Simulation summary

Compound, Symmetry, Theory, "E_b (indirect exciton, incl. ionic screening) [eV]", Phonon-screened binding energy E_b of the lowest-energy exciton [eV], Ground-state exciton radius with lattice screening [Å], "Ionic-screening reduction in E_b relative to its value with electronic screening only (lowest exciton, direct or indirect) [%]", Energy below which phonons contribute 90% of the ionic screening [meV]
Bi6O8Se, R-3, DFT-r2SCAN, 0.0226, 0.0226, 11.2, 84, 73